Simulation summary

Pt9ZnSn2 (space group P4/mmm, No. 123) by DFT-r2SCAN → platinum 5d occupation number per atom 9.0, platinum 5d band centre (filled states only, Fermi level at zero) -3.31 eV, zinc 3d occupation number per atom 10, zinc 3d band centre (filled states only, Fermi level at zero) -6.94 eV, tin 5s occupation number per atom 1.5, tin 5s band centre (filled states only, Fermi level at zero) -7.87 eV